First-principles data

| Compound | Space group | Case | Theory | Remark | Harmonic mean of the directional hole effective masses [m_e] |
|---|---|---|---|---|---|
| In2ScN3 | P3m1 | - | rSCAN | - | 0.501 |
| carbon bisulfide (CS2) | #64 | at p = 4 GPa | r²SCAN+rVV10 | doubtful | 0.627 |
| Pt2 Se6 Sn1 | #12 | - | OFR2 | - | 0.481 |
| C4H5N3Se5 | #2 | - | DFT (LDA) | - | 1.164 |
| NaBaZnSb | F-43m | on the lattice of NaBaHgSb | DFT (r2SCAN) | doubtful | 0.680 |
| ordered GeSe0.5Te0.5 | #31 | biaxially strained by +2.4% in the (010) plane, cell otherwise fixed | GLLB-SC | - | 0.371 |
| PbCdZn2Se4 | P3m1 | - | DFT (PBEsol) | - | 0.626 |
| C4H12F4O2Te2Ge2 | #2 | at p = 4.5 GPa | SG4 | - | 2.358 |